Simulation summary

Bi2Pt2O7 [Fd-3m], (110) surface, ending in BiPtO3 over 2 O, from the bulk band edges by HSE → EA 3.55 eV
Sr4Hf3O10 (strontium hafnium oxide) [I4/mmm, No. 139], (001) surface plane, O-terminated, with Sr beneath, from the bulk band edges by r²SCAN → EA 0.45 eV
Sr3Al2O6 [I4/mmm], (105) surface, ending in O over O by r²SCAN → surface energy 1.31 J/m^2
Bi4Sb2S9(11-2) surface [C2/c, No. 15], terminated by 3 S, with 3 S and Bi4Sb2 beneath by r2SCAN+rVV10 → Δz of surface S (positive away from the slab center) 0.01 Å